rhombohedral Zn3InAlO6 (space group R3m) was studied in DFT-PBEsol, where its E_form equals -1.86 eV per atom.
HfZr2TiS8 (space group Amm2) was studied in DFT-PBE (remark: doubtful: it includes the strain energy of another functional's geometry), where its E_form equals -1.37 eV per atom.
tetragonal ZnIn2O4 (space group I4/mmm) was studied in MACE-MPA-0 (machine-learned potential), where its E_form equals -1.16 eV per atom.
Within DFT-PBE, hexagonal SrCuP (space group P6_3/mmc) is found to have an E_form of -0.84 eV per atom.